Relaxed structures from a DFT study of Mn on In's site at the P core of the 30° Shockley partial in InP (F-43m)

They can include metastable forms and reference structures, such as a clean host or a free molecule. Learned potentials proposed many of the starting structures, and made any amorphous part.

The defect in the perfect supercell (In287MnP288, charge +2, net moment 2 μB), relaxed in r2SCAN:
576
Lattice="21.7031 -20.4618 0 21.7031 20.4618 0 0 0 16.707" pbc="T T T"
P 21.703 -17.905 0
In 24.116 -17.052 0
P 16.882 -14.497 0
P 24.118 -14.493 -0.001
In 19.294 -13.643 0
In 26.53 -13.641 -0.001
P 12.058 -11.086 0
P 19.294 -11.085 -0.001
In 14.47 -10.233 0
In 21.706 -10.232 -0.001
P 14.47 -7.674 0
P 21.708 -7.673 -0.001
In 9.645 -6.823 0
In 16.882 -6.822 0
P 9.645 -4.264 0
P 16.88 -4.263 -0.001
P 24.116 -4.263 -0.001
P 38.579 -4.266 0.003
In 4.823 -3.411 0
In 12.057 -3.412 0
In 19.292 -3.41 -0.001
P 4.822 -0.853 0
P 12.056 -0.853 -0.001
P 19.291 -0.851 -0.001
P 26.526 -0.853 -0.001
P 40.993 -0.855 0.002
In 0.001 0 0.001
In 7.235 0 0
In 14.468 -0.001 -0.001
In 21.703 0 -0.001
In 28.936 0 -0.001
In 36.173 -0.005 0.001
P 7.235 2.559 -0.001
P 14.468 2.559 -0.001
P 21.703 2.558 0
P 28.938 2.556 0
P 36.173 2.553 0
In 9.646 3.411 -0.001
In 16.879 3.411 -0.002
In 24.114 3.409 0
In 31.35 3.405 0
In 38.585 3.407 0.001
P 9.648 5.972 -0.001
P 24.115 5.967 0.001
P 31.351 5.963 0
In 19.293 6.82 -0.001
In 26.526 6.819 0.001
In 33.762 6.818 0
P 19.291 9.378 0
P 26.526 9.377 0.001
In 21.703 10.229 0
In 28.938 10.228 0.001
P 21.697 12.787 0.001
P 28.936 12.786 0.001
In 24.112 13.641 0.001
P 24.112 16.198 0.001
In 19.291 17.051 0.001
In 20.5 -17.051 2.089
P 20.5 -14.493 2.088
P 27.732 -14.495 2.087
In 15.677 -13.643 2.088
In 22.912 -13.641 2.088
P 15.677 -11.085 2.088
P 22.914 -11.083 2.086
P 30.145 -11.084 2.086
In 10.852 -10.233 2.089
In 18.088 -10.232 2.088
In 25.326 -10.231 2.086
P 10.851 -7.675 2.089
P 18.089 -7.673 2.088
P 25.336 -7.673 2.081
P 32.563 -7.673 2.08
In 13.264 -6.822 2.089
In 20.501 -6.82 2.087
In 27.751 -6.82 2.079
In 34.975 -6.82 2.054
P 6.027 -4.265 2.089
P 13.262 -4.264 2.088
P 20.498 -4.262 2.088
P 27.737 -4.264 2.084
P 34.969 -4.264 2.088
In 8.439 -3.412 2.088
In 15.674 -3.411 2.088
In 22.91 -3.41 2.087
In 30.147 -3.412 2.087
In 37.379 -3.408 2.093
P 1.204 -0.854 2.089
P 8.439 -0.853 2.088
P 15.674 -0.852 2.088
P 22.909 -0.852 2.088
P 30.146 -0.856 2.086
P 37.379 -0.852 2.091
In 3.617 -0.001 2.089
In 10.85 -0.001 2.087
In 18.085 0.001 2.088
In 25.32 0 2.088
In 32.559 -0.012 2.086
In 39.791 0.002 2.091
P 32.559 2.547 2.086
P 3.617 2.557 2.088
P 10.851 2.559 2.087
P 18.084 2.561 2.087
P 25.32 2.557 2.089
P 39.791 2.558 2.089
In 6.028 3.409 2.088
In 13.261 3.411 2.086
In 20.497 3.41 2.088
In 27.732 3.409 2.089
In 34.968 3.407 2.089
P 13.261 5.973 2.085
P 20.497 5.968 2.089
P 27.732 5.966 2.09
P 34.968 5.965 2.088
In 8.439 6.819 2.088
In 15.667 6.833 2.077
In 22.909 6.819 2.089
In 30.144 6.817 2.089
P 15.663 9.4 2.071
P 22.907 9.377 2.09
P 30.144 9.375 2.089
In 10.852 10.231 2.085
In 18.081 10.233 2.084
In 25.32 10.229 2.09
P 18.067 12.791 2.08
P 25.316 12.787 2.09
In 20.486 13.643 2.083
In 27.73 13.639 2.089
P 20.493 16.199 2.09
In 22.908 17.052 2.089
P 21.704 -17.904 4.177
In 24.115 -17.052 4.177
P 16.883 -14.493 4.177
P 24.115 -14.495 4.176
In 19.295 -13.641 4.176
In 26.526 -13.643 4.176
P 12.059 -11.086 4.177
P 19.295 -11.083 4.176
P 26.528 -11.085 4.175
In 14.471 -10.232 4.177
In 21.707 -10.231 4.175
In 28.938 -10.234 4.175
P 14.471 -7.674 4.177
P 21.712 -7.673 4.174
P 28.944 -7.675 4.173
In 9.644 -6.823 4.178
In 16.883 -6.821 4.176
In 24.125 -6.821 4.172
In 31.353 -6.821 4.171
P 9.644 -4.265 4.177
P 16.881 -4.262 4.176
P 24.119 -4.264 4.174
P 31.352 -4.265 4.175
P 38.584 -4.262 4.18
In 4.821 -3.412 4.177
In 12.056 -3.412 4.176
In 19.292 -3.409 4.176
In 26.529 -3.411 4.174
In 33.762 -3.411 4.179
P 4.821 -0.855 4.177
P 12.056 -0.853 4.176
P 26.529 -0.855 4.175
P 33.764 -0.856 4.178
P 40.996 -0.852 4.179
P 19.291 -0.85 4.177
In 0.001 0.001 4.178
In 7.233 -0.002 4.177
In 14.467 0 4.175
In 21.703 0 4.177
In 28.939 -0.002 4.176
In 36.175 0.001 4.179
P 7.233 2.556 4.176
P 14.466 2.56 4.174
P 21.702 2.559 4.177
P 28.94 2.554 4.176
P 36.174 2.558 4.178
In 9.644 3.408 4.176
In 16.875 3.417 4.172
In 24.114 3.41 4.177
In 31.352 3.403 4.176
In 38.586 3.411 4.178
P 9.645 5.966 4.175
P 16.873 5.979 4.169
P 24.114 5.968 4.178
P 31.352 5.961 4.176
In 12.054 6.819 4.175
In 19.288 6.822 4.174
In 26.526 6.819 4.178
In 33.763 6.818 4.177
P 12.056 9.378 4.173
P 19.286 9.381 4.175
P 26.525 9.377 4.179
In 14.465 10.235 4.171
In 21.7 10.232 4.176
In 28.938 10.227 4.178
P 14.465 12.792 4.164
P 21.691 12.789 4.174
P 28.934 12.785 4.179
In 16.876 13.643 4.177
In 24.107 13.641 4.176
P 24.111 16.198 4.178
In 19.292 17.054 4.18
In 20.499 -17.051 6.266
P 20.499 -14.494 6.265
P 27.731 -14.496 6.264
In 15.678 -13.642 6.265
In 22.91 -13.642 6.264
P 15.678 -11.084 6.265
P 22.911 -11.084 6.264
P 30.143 -11.086 6.263
In 10.853 -10.234 6.265
In 18.09 -10.231 6.265
In 25.322 -10.233 6.263
P 10.851 -7.676 6.265
P 18.092 -7.673 6.264
P 25.326 -7.675 6.263
P 32.556 -7.676 6.262
In 13.263 -6.822 6.265
In 20.505 -6.82 6.264
In 27.736 -6.822 6.262
In 34.963 -6.819 6.265
P 6.025 -4.266 6.266
P 13.262 -4.264 6.265
P 20.5 -4.262 6.264
P 27.735 -4.265 6.264
P 34.969 -4.264 6.269
In 8.437 -3.413 6.265
In 15.674 -3.41 6.264
In 22.912 -3.411 6.264
In 30.144 -3.411 6.264
In 37.379 -3.408 6.268
P 1.205 -0.853 6.266
P 8.438 -0.855 6.265
P 15.673 -0.851 6.264
P 22.911 -0.853 6.264
P 30.146 -0.855 6.265
P 37.379 -0.853 6.267
In 3.617 -0.001 6.266
In 10.849 -0.003 6.264
In 18.083 0.005 6.263
In 25.322 -0.002 6.264
In 32.557 -0.004 6.268
In 39.791 0.002 6.267
P 3.617 2.556 6.265
P 10.85 2.555 6.264
P 18.081 2.566 6.263
P 25.322 2.556 6.265
P 32.559 2.553 6.267
P 39.79 2.558 6.266
In 6.028 3.408 6.264
In 13.26 3.408 6.264
In 20.495 3.412 6.264
In 27.734 3.407 6.265
In 34.969 3.41 6.266
P 13.261 5.967 6.263
P 20.493 5.971 6.265
P 27.733 5.965 6.266
P 34.969 5.967 6.266
In 8.438 6.817 6.263
In 15.67 6.822 6.263
In 22.906 6.821 6.265
In 30.146 6.813 6.266
P 15.67 9.382 6.262
P 22.903 9.379 6.266
P 30.145 9.372 6.266
In 10.85 10.227 6.262
In 18.082 10.232 6.265
In 25.317 10.23 6.266
P 18.079 12.789 6.268
P 25.309 12.787 6.267
In 20.492 13.643 6.267
In 27.725 13.639 6.266
P 20.496 16.199 6.268
In 22.908 17.052 6.267
P 21.703 -17.905 8.354
In 24.115 -17.053 8.353
P 16.883 -14.494 8.354
P 24.115 -14.495 8.353
In 19.294 -13.642 8.354
In 26.526 -13.644 8.352
P 12.059 -11.087 8.354
P 19.295 -11.084 8.353
P 26.527 -11.086 8.352
In 14.471 -10.233 8.353
In 21.707 -10.231 8.353
In 28.937 -10.235 8.35
P 14.471 -7.675 8.353
P 21.71 -7.673 8.354
P 28.942 -7.677 8.351
In 9.643 -6.824 8.353
In 16.883 -6.821 8.352
In 24.123 -6.821 8.354
In 31.35 -6.822 8.35
P 9.644 -4.266 8.353
P 16.881 -4.263 8.352
P 24.118 -4.264 8.353
P 31.352 -4.266 8.354
P 38.582 -4.264 8.357
In 4.82 -3.412 8.355
In 12.056 -3.412 8.353
In 19.292 -3.409 8.351
In 26.528 -3.411 8.353
In 33.762 -3.415 8.359
P 4.821 -0.855 8.354
P 12.056 -0.854 8.353
P 26.529 -0.855 8.353
P 33.765 -0.859 8.357
P 40.995 -0.853 8.355
P 19.29 -0.85 8.351
In 0.001 0 8.354
In 7.233 -0.003 8.353
In 14.466 -0.001 8.353
In 21.703 0 8.351
In 28.939 -0.003 8.354
In 36.175 0 8.355
P 7.233 2.555 8.353
P 14.467 2.558 8.352
P 21.702 2.558 8.351
P 28.94 2.554 8.355
P 36.174 2.556 8.355
In 9.644 3.407 8.352
In 16.876 3.415 8.354
In 24.114 3.409 8.352
In 31.353 3.401 8.357
In 38.586 3.41 8.354
P 9.645 5.965 8.351
P 16.875 5.976 8.355
P 24.114 5.967 8.352
P 31.353 5.96 8.356
In 12.054 6.817 8.351
In 19.288 6.821 8.354
In 26.526 6.818 8.353
In 33.763 6.817 8.354
P 12.056 9.376 8.35
P 19.286 9.38 8.355
P 26.524 9.376 8.353
In 14.464 10.232 8.353
In 21.699 10.231 8.356
In 28.937 10.227 8.353
P 14.463 12.789 8.365
P 21.688 12.789 8.361
P 28.934 12.785 8.353
In 16.874 13.642 8.358
In 24.105 13.641 8.358
P 24.11 16.197 8.356
In 19.291 17.053 8.355
In 20.499 -17.052 10.442
P 20.499 -14.494 10.442
P 27.731 -14.496 10.44
In 15.677 -13.644 10.442
In 22.912 -13.642 10.441
P 15.676 -11.086 10.442
P 22.913 -11.084 10.442
P 30.143 -11.087 10.439
In 10.852 -10.234 10.441
In 18.088 -10.232 10.441
In 25.325 -10.232 10.44
P 10.851 -7.676 10.441
P 18.089 -7.674 10.441
P 25.333 -7.674 10.444
P 32.557 -7.677 10.441
In 13.263 -6.823 10.441
In 20.501 -6.82 10.441
In 27.746 -6.821 10.444
P 6.026 -4.266 10.442
P 13.262 -4.264 10.441
P 20.498 -4.262 10.44
P 27.736 -4.265 10.443
In 8.439 -3.412 10.442
In 15.674 -3.412 10.441
In 22.909 -3.41 10.44
In 30.146 -3.413 10.442
In 37.377 -3.412 10.445
P 1.203 -0.855 10.443
P 8.439 -0.854 10.442
P 15.673 -0.853 10.441
P 22.909 -0.853 10.44
P 30.146 -0.857 10.445
P 37.378 -0.855 10.444
In 3.616 -0.002 10.442
In 10.85 -0.002 10.441
In 18.084 0.001 10.44
In 25.32 0 10.441
In 32.56 -0.018 10.45
In 39.79 0 10.442
P 32.559 2.543 10.448
P 3.616 2.556 10.442
P 10.85 2.557 10.441
P 18.084 2.56 10.44
P 25.32 2.557 10.441
P 39.79 2.556 10.443
In 6.027 3.407 10.441
In 13.261 3.408 10.441
In 20.497 3.409 10.44
In 27.731 3.409 10.441
In 34.968 3.405 10.443
P 13.261 5.969 10.44
P 20.497 5.968 10.441
P 27.732 5.966 10.441
P 34.968 5.963 10.443
In 8.438 6.817 10.438
In 15.668 6.827 10.447
In 22.909 6.819 10.441
In 30.144 6.816 10.442
P 15.666 9.391 10.449
P 22.907 9.377 10.442
P 30.144 9.374 10.442
In 10.849 10.226 10.437
In 18.081 10.232 10.445
In 25.32 10.229 10.442
P 25.315 12.786 10.443
In 27.729 13.639 10.442
P 20.491 16.197 10.446
In 22.906 17.051 10.444
In 34.969 -6.831 10.475
P 34.968 -4.272 10.451
P 18.059 12.789 10.459
In 20.48 13.642 10.453
P 21.703 -17.906 12.531
In 24.116 -17.053 12.53
P 16.881 -14.498 12.531
P 24.117 -14.494 12.53
In 19.293 -13.644 12.53
In 26.529 -13.642 12.529
P 12.058 -11.086 12.53
P 19.294 -11.086 12.53
P 26.531 -11.083 12.53
In 14.47 -10.233 12.53
In 21.706 -10.232 12.529
In 28.943 -10.231 12.528
P 14.47 -7.675 12.53
P 21.707 -7.674 12.529
P 28.959 -7.673 12.536
In 9.645 -6.823 12.53
In 16.882 -6.822 12.529
In 24.119 -6.821 12.529
In 31.379 -6.826 12.545
P 9.645 -4.265 12.53
P 16.88 -4.263 12.529
P 24.115 -4.263 12.529
P 31.353 -4.268 12.534
P 38.572 -4.271 12.536
In 4.822 -3.411 12.531
In 12.056 -3.413 12.53
In 19.291 -3.41 12.529
In 26.525 -3.41 12.529
P 4.822 -0.854 12.531
P 12.056 -0.854 12.53
P 19.291 -0.852 12.529
P 26.526 -0.853 12.529
P 33.767 -0.882 12.543
P 40.991 -0.858 12.532
In -0.001 -0.002 12.532
In 7.234 -0.001 12.53
In 14.468 -0.002 12.529
In 21.702 0 12.529
In 28.936 -0.001 12.531
In 36.172 -0.009 12.533
P 36.172 2.549 12.533
P 7.234 2.558 12.53
P 14.468 2.558 12.529
P 21.703 2.557 12.529
P 28.938 2.556 12.53
In 9.645 3.408 12.529
In 16.879 3.411 12.529
In 24.114 3.409 12.529
In 31.35 3.405 12.531
In 38.584 3.405 12.531
P 9.647 5.969 12.528
P 16.879 5.971 12.53
P 24.114 5.967 12.53
P 31.351 5.963 12.531
In 12.057 6.819 12.528
In 19.292 6.819 12.53
In 26.526 6.819 12.53
In 33.762 6.817 12.53
P 12.059 9.381 12.526
P 19.291 9.377 12.53
P 26.526 9.376 12.53
In 21.703 10.228 12.531
In 28.938 10.228 12.53
In 14.46 10.259 12.537
P 21.696 12.786 12.533
P 28.935 12.786 12.53
In 24.111 13.64 12.531
P 24.112 16.197 12.531
In 19.286 17.048 12.535
In 33.775 -3.449 12.559
P 14.391 12.825 12.644
In 16.835 13.634 12.552
In 20.495 -17.058 14.619
P 20.497 -14.499 14.618
P 27.741 -14.485 14.617
In 15.676 -13.644 14.619
In 22.91 -13.645 14.618
P 15.676 -11.086 14.618
P 22.911 -11.085 14.618
P 30.164 -11.065 14.615
In 10.852 -10.234 14.619
In 18.088 -10.233 14.618
In 25.323 -10.232 14.617
In 32.578 -10.196 14.611
P 10.851 -7.675 14.619
P 18.088 -7.674 14.618
P 25.328 -7.674 14.617
P 32.694 -7.623 14.607
In 13.263 -6.823 14.618
In 20.5 -6.821 14.618
In 27.74 -6.82 14.617
Mn 34.969 -6.823 14.617
P 34.961 -4.411 14.633
P 6.027 -4.265 14.619
P 13.263 -4.264 14.618
P 20.498 -4.263 14.618
P 27.733 -4.263 14.617
In 8.44 -3.412 14.619
In 15.674 -3.412 14.618
In 22.909 -3.41 14.617
In 30.143 -3.41 14.618
In 37.349 -3.444 14.625
P 1.205 -0.853 14.62
P 8.439 -0.853 14.618
P 15.674 -0.852 14.618
P 22.908 -0.853 14.618
P 30.143 -0.854 14.619
P 37.366 -0.879 14.621
In 3.619 0.002 14.619
In 10.851 -0.002 14.618
In 18.085 0 14.618
In 25.319 0 14.618
In 32.556 -0.008 14.62
In 39.782 -0.015 14.62
P 39.784 2.545 14.62
P 3.62 2.561 14.618
P 10.851 2.558 14.618
P 18.085 2.56 14.618
P 25.32 2.557 14.618
P 32.557 2.55 14.619
In 6.033 3.415 14.618
In 13.262 3.408 14.617
In 20.498 3.409 14.618
In 27.731 3.409 14.618
In 34.967 3.406 14.619
P 13.263 5.97 14.617
P 20.498 5.968 14.618
P 27.732 5.967 14.619
P 34.967 5.965 14.619
In 8.452 6.831 14.617
In 15.672 6.823 14.617
In 22.91 6.819 14.619
In 30.144 6.817 14.619
P 15.672 9.386 14.615
P 22.908 9.377 14.619
P 30.144 9.375 14.619
In 18.086 10.229 14.619
In 25.321 10.229 14.619
P 18.076 12.787 14.621
P 25.317 12.787 14.62
In 20.493 13.641 14.62
In 27.73 13.639 14.619
P 20.494 16.197 14.621
In 22.91 17.052 14.62
P 14.403 12.845 16.593
P 26.534 -11.081 16.704
In 28.946 -10.228 16.703
P 28.968 -7.67 16.693
In 24.12 -6.82 16.705
In 31.391 -6.82 16.679
P 31.355 -4.264 16.703
In 26.526 -3.409 16.705
In 33.775 -3.434 16.691
P 33.766 -0.871 16.702
P 16.879 5.973 16.705
In 12.058 6.824 16.703
P 12.06 9.388 16.701
In 14.46 10.272 16.684
In 16.847 13.639 16.697
